Simulation summary

r2SCAN gives tetragonal MnPtNi2 (space group P4/mmm, tetragonal) a longitudinal speed of sound in a polycrystal of 5.170 km/s, a transverse speed of sound in a polycrystal of 2.835 km/s and an elastic Debye temperature of 405.0 K. PBEsol gives orthorhombic MnFe2Pb3 (space group Cmmm, orthorhombic) a longitudinal speed of sound in a polycrystal of 3.532 km/s, a transverse speed of sound in a polycrystal of 2.003 km/s and an elastic Debye temperature of 247.7 K. r2SCAN gives CoNi4Cu2 (space group C2/m) a longitudinal speed of sound in a polycrystal of 5.813 km/s, a transverse speed of sound in a polycrystal of 3.018 km/s and an elastic Debye temperature of 455.0 K. MACE-MPA-0 (machine-learned potential) gives PbHg3S4 (space group P-43m) a longitudinal speed of sound in a polycrystal of 2.541 km/s, a transverse speed of sound in a polycrystal of 0.669 km/s and an elastic Debye temperature of 73.74 K. SevenNet-0 (machine-learned potential) gives Mo12IrPt3 (space group Fm-3) a longitudinal speed of sound in a polycrystal of 5.333 km/s, a transverse speed of sound in a polycrystal of 2.220 km/s and an elastic Debye temperature of 298.1 K. rVV10 predicts that tetragonal CoPt4Zn (space group P4/mmm, tetragonal) has a longitudinal speed of sound in a polycrystal of 4.246 km/s, a transverse speed of sound in a polycrystal of 2.114 km/s and an elastic Debye temperature of 286.5 K. SevenNet-0 (machine-learned potential) gives cubic HfTiIr6 (space group Fm-3m, cubic) a longitudinal speed of sound in a polycrystal of 4.374 km/s, a transverse speed of sound in a polycrystal of 1.802 km/s and an elastic Debye temperature of 245.6 K. MACE-MPA-0 (machine-learned potential) gives cubic TiCo4Ir (space group F-43m, cubic) a longitudinal speed of sound in a polycrystal of 5.533 km/s, a transverse speed of sound in a polycrystal of 2.894 km/s and an elastic Debye temperature of 418.0 K.